Computed values

With WC, we obtain for Pd substituting for Ag (site 2 of 4) in Ag9Ga2Sn in P4/mmm (1 in 18) (remark: doubtful) a density of states within about 0.4 eV of the Fermi energy of 0.351 states/eV per atom. With M06-SX, we obtain for LaNi$_{6}$Ge$_{4}$ in P$\bar{6}$m2, #187 a density of states within about 0.4 eV of the Fermi energy of 0.359 states/eV per atom. Calculations on TlInTe in Cmc2$_{1}$, #36 with DFT (PBEsol) yield a density of states within about 0.4 eV of the Fermi energy of 0.260 states/eV per atom and an enthalpy of mixing ΔH$_{mix}$ from the P63/mmc end members In$_{2}$Te and Tl$_{2}$Te of 3.147 meV/atom. Calculations on In$_{2}$ScPd$_{3}$ in P4/mmm, #123 with OFR2 yield a density of states within about 0.4 eV of the Fermi energy of 0.443 states/eV per atom. Calculations on RuPt14Pd in P4/mmm with SOGGA yield a density of states within about 0.4 eV of the Fermi energy of 1.499 states/eV per atom. Calculations on V substituting for Ti (site 1 of 4) in Ti4ZnAl11 in P4mm (12.5% V) with TASK yield a density of states within about 0.4 eV of the Fermi energy of 0.313 states/eV per atom. Calculations on the Ag$_{Ni}$ defect in Hf$_{2}$NiAsP in P6$_{3}$/mmc, #194 (1 out of 6) with r2SCAN meta-GGA yield a density of states within about 0.4 eV of the Fermi energy of 0.283 states/eV per atom. Calculations on a neutral Ni vacancy (site 2 of 2) in CuNi2TeO6 in R3 (40-atom cell) with DFT (PBEsol) yield a density of states within about 0.4 eV of the Fermi energy of 0.486 states/eV per atom, a spin polarisation of the electronic states near the Fermi level of -54.88 %, a net spin magnetic moment per cell of 4 Bohr magnetons and a maximum local spin moment of 1.385 Bohr magnetons. Calculations on AgCu$_{3}$Zn$_{4}$ in P4/mmm, #123 with HISS yield a density of states within about 0.4 eV of the Fermi energy of 0.196 states/eV per atom. Calculations on Mg$_{2}$Pd$_{10}$AlGa$_{3}$ in Amm2, #38 with DFT (PBEsol) yield a density of states within about 0.4 eV of the Fermi energy of 0.353 states/eV per atom and an enthalpy of mixing ΔH$_{mix}$ from the I4/mmm end members MgPd$_{5}$Al$_{2}$ and MgPd$_{5}$Ga$_{2}$ of -0.732 meV/atom. With r2SCAN meta-GGA, we obtain for Zn substituting for W in HfWSi in Pnma (1 in 8) a density of states within about 0.4 eV of the Fermi energy of 0.367 states/eV per atom. With DFT (PBEsol), we obtain for the Si$_{P}$ defect in FrGaP in Immm, #71 (x_Si = 16.7%) a density of states within about 0.4 eV of the Fermi energy of 0.278 states/eV per atom.